amorphous mixed oxide of indium, gallium and zinc in the atomic proportions 4:2:3, In atom (bonded to 5 O; 4.00 Å from the defect) at an O vacancy (charge +2; the missing O was bonded to 1 In, 1 Ga and 1 Zn; nearest metals In at 2.3 Å, Zn at 2.7 Å, Zn at 2.7 Å, Ga at 3.2 Å and Ga at 3.4 Å) by r²SCAN (remark: such values missed their lab check, which had only other elements; a learned potential made the glass; includes a lasting rearrangement of the glass) -> ¹¹⁵In C_Q 196 MHz, asymmetry parameter of the nuclear quadrupole interaction 0.34
fluorinated m-HfO2(-111), F areal density 18.3 × 10¹⁴ cm⁻², ligand transfer F* + TiCl4 → Cl* + TiFCl3, which hands Cl to a top Hf atom (originally bonded to 5 F and 3 O; already with 2 Cl in place of as many F; already 2.8 Å from its original site), 1.31 nm² cell by transition-state theory on r2SCAN+rVV10 (remark: this method missed its lab check on barriers; a higher saddle may lie on the way; a ligand has nearly transferred in the adsorbed state; a lower path may exist; the barrier may be largely the molecule's release from another site; the starting surface has a lower form; the surface is metastable, as it has a lower form) -> log10 of the first-order rate constant in s⁻¹ for reaction of the adsorbed reactant at 150 °C -6.1, log10 of the first-order rate constant in s⁻¹ for reaction of the adsorbed reactant at 250 °C -2.6, log10 of the first-order rate constant in s⁻¹ for reaction of the adsorbed reactant at 350 °C -0.2
zinc monoxide, antimony dopant on a zinc site, charge +2, 1 unpaired electron, no free-carrier scattering, 1e20 defects/cm³, averaged over directions by r2SCAN + T-matrix and Boltzmann transport (remark: this method missed its lab check on dopants that give free carriers; the defect's scattering is probably a little low; leaves out scattering by the defect's spin or reorientation) -> κ_lat at 300 K with boundary scattering (L = 20 nm) 8.13 W/(m K), κ_lat at 300 K with boundary scattering (L = 100 nm) 12.6 W/(m K), κ_lat at 300 K with boundary scattering (L = 1000 nm) 15.9 W/(m K)
rearranged form of amorphous SiO2 with free OH, then modified (added HF: 0.7 per nm²), recoil ejection of F from the surface, kick along the outward normal to the F atom, which has 1 F-Si bond to the surface and is outermost, 1.45 nm² cell at 0 K by r²SCAN (remark: a learned potential made the glass) -> pre-recoil F–Si bond distance between the kicked species and the surface 1.58 angstrom, q_Bader of the kicked F (before the kick) -0.84 e, average Bader charge on the bonded Si neighbours prior to recoil 3.24 e
clean Al(111), ordered monolayer of the phosphonic acid C18H39O3P (R-PO(OH)2 → RPO3H* + ½ H2, R = octadecyl), 4.84 molecules per nm², 1 per cell by optB88-vdW on rev-vdW-DF2 geometries (remark: not checked against measurements; noisy by about 0.05 eV) -> bare-substrate work function 4.26 eV
gaseous ZrCl3(hmds)⁻, doublet, anion of: (bis(trimethylsilyl)amido)trichlorozirconium by ωB97X-D3(BJ) -> zero-point energy 6.335 eV
O2 adsorbed on the hydroxylated monoclinic ZrO2 (001) surface (7.5 bridging OH/nm²), coverage 0.93 per nm², intact by r2SCAN+rVV10 (remark: not checked against measurements) -> binding energy to the surface (negative if bound) -0.22 eV
Ge(110):H (1 H per top Ge), etch step (*Ge)(*GeH)2Ge(OCH3) + H2O(g) → (*Ge)(*GeH)Ge(OCH3)(OH) + *GeH2 (H2O breaking the Ge-Ge chain bond), 1.36 nm² cell by RPBE//r2SCAN+rVV10 (remark: r2SCAN+rVV10 missed its lab check on barriers) -> activation energy from the adsorbed state 2.41 eV, ΔE‡ measured from the separated reactants 2.46 eV, activation energy of the reverse reaction 0.78 eV, overall forward barrier (maximum energy rise between any two states in reaction order) 2.46 eV